Nb2RhIr (space group P4/mmm) by r2SCAN → iridium electric field gradient (V_zz) 6.08 ×10²¹ V/m², asymmetry parameter η of the Ir EFG tensor 0.00, Ir quadrupolar coupling magnitude 120 MHz, highest nuclear quadrupole resonance frequency of iridium 60.0 MHz
Ba3Ir2Si4 (space group C2/m, #12) by r2SCAN → iridium electric field gradient (V_zz) -30.9 ×10²¹ V/m², asymmetry parameter η of the Ir EFG tensor 0.73, Ir quadrupolar coupling magnitude 610 MHz, highest nuclear quadrupole resonance frequency of iridium 331 MHz